Calculated properties

dissociation of adsorbed MoO2Br2 into adsorbed MoOBr2 and O on H-precovered Mo(321) (10.8 H atoms per nm²), surface cell area 1.11 nm² | harmonic transition-state theory on rev-vdW-DF2 (remark: this method missed its lab check on clean surfaces' barriers; may be too fast, as any rise to the separated fragments isn't counted; further bonds break past the saddle) | log10 of the reactive sticking coefficient at 300 °C, neglecting site blocking by the layer: 0.0
interstitial H in amorphous Sn-Zn oxide (Sn:Zn = 1:2), 154-atom sample no. 4, Fermi level at the conduction band minimum, against ½H2 | DD-PBE0 (remark: a learned potential made the glass; not checked against measurements; includes a lasting rearrangement of the glass) | lowest formation energy over all sites for a hydroxyl next to two trapped electrons at charge -1: -0.17 eV
NTa2 (space group #162), one Br atom captured by the N monovacancy, lowest-energy N site | PBEsol on rescaled r2SCAN geometries (remark: not checked against measurements; the lowest interstitial has a host atom off its site, which may take a high barrier to reach; in the undisturbed crystal it would dissolve less, bind to vacancies more strongly and perhaps move faster; the small cell strains the interstitial, raising its energy) | log10 of the vacancy-to-host-atom ratio at which half of the bromine is trapped at 100 °C: -31.9 | log10 of the vacancy-to-host-atom ratio at which half of the bromine is trapped at 400 °C: -17.6 | log10 of the vacancy-to-host-atom ratio at which half of the bromine is trapped at 800 °C: -10.9
amorphous In-Ga-Zn-O (In:Ga:Zn = 1:4:1), O atom (bonded to 1 In, 2 Ga and 1 Zn; 3.81 Å from the defect) at interstitial H (charge +1; as a hydroxyl; nearest metals Ga at 2.5 Å, Ga at 2.6 Å, Ga at 2.6 Å, Ga at 3.1 Å and Ga at 3.2 Å) | HSE06 on r2SCAN geometries (remark: such values missed their lab check; a learned potential made the glass) | nuclear quadrupole coupling constant C_Q of ¹⁷O: 2.33 MHz
V_Si defect in the near-interface region of SiO2-on-Si0.75Ge0.25(110) with Si0.75Ge0.25 pseudomorphically strained to Si, 6.5 Å into Si0.75Ge0.25 from interface 2, local environment 2 Ge + 2 Si | r²SCAN (remark: one site in one model; the same calculation in HSE06 missed its lab check) | Hubbard U of the defect level, U_eff, with q = +1 as the middle charge state: 0.13 eV | Hubbard U of the defect level, U_eff, with q = 0 as the middle charge state: 0.68 eV
H interstitial in amorphous In-Mg-Zn-O (In:Mg:Zn = 3:1:2) | HSE (remark: a learned potential made the glass; not checked against measurements) | std. dev. over sites of the lowest single-hop barrier for the proton to move to another O, charge +1: 0.23 eV
amorphous indium zinc oxide with an atomic In:Zn ratio of 1:3, O atom (bonded to 1 In and 2 Zn at 1.85 to 2.06 Å), quenched sample no. 6, free of defects | r²SCAN (remark: such values missed their lab check; a learned potential made the glass) | nuclear quadrupole coupling constant C_Q of ¹⁷O: 4.84 MHz | EFG asymmetry parameter η: 0.21
intermediate in the aqueous cleavage of the Si-O bond of Si(CH2Cl)(CH3)2-OSiH3 (a cluster model of a silylated oxide or low-k film) by OH⁻, 3 further explicit waters, etchant at 1 mol/L, associative path; at this point: adduct | B3LYP-D4/C-PCM | Si–O distance to the leaving group: 1.968 Å